crystal; space group; case; functional; remark; result
Y5Ir2O12; C2/m; (11-2) surface, ending in O over IrO4; DFT-r2SCAN; -; moment within spheres of topmost atoms (Ir) 0.72 μB
YCo4B4(101); No. 137; half a plane of Y2B2 termination above Co, Co2B3, Co, Co, Co2B3, Co, Y2B2 and Co; DFT-r2SCAN; -; moment within spheres of topmost atoms (Co) 0.93 μB
Sr2Cu(AsO4)2(310); No. 12; 3 O termination above O; DFT-r2SCAN; -; moment within spheres of topmost atoms (Cu) 0.61 μB
Rb2VO(P2O7); P212121; (001) surface, ending in O over O and O; r2SCAN+U; -; moment within spheres of topmost atoms (V) 0.71 μB
Nd3MnAlS7(11-20); No. 173; Nd termination above NdS2; DFT-r2SCAN; 4f moments left out; moment within spheres of topmost atoms (Mn) 4.18 μB
NpPt(001); No. 63; NpPt termination above NpPt; DFT-r2SCAN; -; moment within spheres of topmost atoms (Np) 3.73 μB
C8H7CoN3O2S2; P-1; (010) surface, ending in H (out of HN) over H, S, half a plane of C, H (out of CH2), CHO (out of C3HO), 2 C (out of C3HO), N, CH (out of CH2), half a plane of C, H, N (out of HN) and CS; r2SCAN+rVV10; -; moment within spheres of topmost atoms (Co) 2.38 μB
huntite-type NdFe3(BO3)4(01-12); -; half a plane of O termination above FeB, half a plane of O and O; r2SCAN+U; 4f moments left out; moment within spheres of topmost atoms (Fe) 3.79 μB
Y2MnZnC(001); No. 123; half a plane of MnZn termination above Y2C; DFT-r2SCAN; -; moment within spheres of topmost atoms (Mn) 3.42 μB
Gd2SiO5; C2/c; (20-1) surface, ending in O over O; DFT-r2SCAN; -; moment within spheres of topmost atoms (Gd) 6.81 μB
Sn2MoO6(001); No. 136; SnO2 termination above MoO2; r2SCAN+U; -; moment within spheres of topmost atoms (Mo) 0.00 μB
II-Ni4Nb2O9(100); -; Ni2O2 termination above O; r2SCAN+U; -; moment within spheres of topmost atoms (Ni) 1.59 μB